DFT results

| Formula | Space group | System | Theory | DOS within ~0.2 eV of E$_F$ [states/eV per atom] |
|---|---|---|---|---|
| Ba$_2$InBi(110) surface | Amm2 | t$_{film}$ = 5.4 Å | GGA-PBE | 0.752 |
| LaNi2SiGe | I4mm | (110) surface, 4.1 Å film | r²SCAN | 0.695 |